First-principles data

r²SCAN run on Si_W substitutional defect at the (114) symmetric [1-10]-tilt grain boundary in C11b WSi2, substituting on the most open W site, one antisite atom per 0.82 nm² (remark: not checked against measurements) finished: energy change on moving the solute from a substitutional site in bulk WSi2 to the segregation site = -2.15 eV